DFT results

simple cubic Sb by r2SCAN → mean density of states in a window of roughly ±0.2 eV centred on E<sub>F</sub> 0.477 states/eV per atom, Fermi velocity averaged over the Fermi surface 16.10 10⁵ m/s